{"compound": "HfIrGa", "space_group": "#216", "system": "at the lattice parameters of HfIrSn", "method": "DFT-LDA", "density of states within about 0.2 eV of the Fermi level [states/eV per atom]": 1.675, "mean Fermi velocity [10⁵ m/s]": 2.150}
{"compound": "NbZnI4", "space_group": "#12", "method": "rev-vdW-DF2", "density of states within about 0.2 eV of the Fermi level [states/eV per atom]": 0.744}
{"compound": "Pb3Ge5", "space_group": "#25", "method": "OFR2", "density of states within about 0.2 eV of the Fermi level [states/eV per atom]": 0.149}
{"compound": "CeAu2Cd", "space_group": "#225", "method": "PBEsol+SOC", "remark": "doubtful: the average over energy may be far from the value at the Fermi level itself, and can even change the other way", "density of states within about 0.2 eV of the Fermi level [states/eV per atom]": 2.005}
{"compound": "Mo2CSi", "space_group": "#194", "method": "PBEsol+SOC", "density of states within about 0.2 eV of the Fermi level [states/eV per atom]": 0.605}
{"compound": "RuIr7", "space_group": "#225", "method": "mBEEF", "remark": "doubtful", "density of states within about 0.2 eV of the Fermi level [states/eV per atom]": 0.885}
{"compound": "SrIrGe2", "space_group": "R-3m", "system": "+0.75% biaxial strain in the (0001) plane", "method": "HSE", "density of states within about 0.2 eV of the Fermi level [states/eV per atom]": 0.527, "mean Fermi velocity [10⁵ m/s]": 4.752, "energy relative to the unstrained cell [meV/atom]": 1.751, "mean in-plane stress, positive in tension [GPa]": 1.555}
{"compound": "PtCuAl6", "space_group": "#123", "method": "GGA-PBEsol", "density of states within about 0.2 eV of the Fermi level [states/eV per atom]": 0.394}